interstitial C near the SiO2 interfaces with the +c and −c polar faces of 4H-SiC (interface model 3), d = 4.8 Å into a-SiO2, interface 1 (4H-SiC Si face, (0001)), 1O+1Si bonded at charge +2, 1O+2Si bonded at charge -2 | HISS (remark: one site in one model; includes a wider rearrangement of the stack; the defect moves or rebonds away from this site; not converged with the cell's size; its depth differs with its charge; the same calculation in HSE06 missed its lab check) | effective correlation energy U_eff at charge state -1 0.96 eV